Crystal; Space group; Method; Remark; E_mix (ref. Ir4Ni and Pt4Ni, both R-3m) [meV atom⁻¹]
Ir2Pt2Ni intermetallic; C2/m; r²SCAN; doubtful: it includes the strain energy of another functional's geometry; 91.54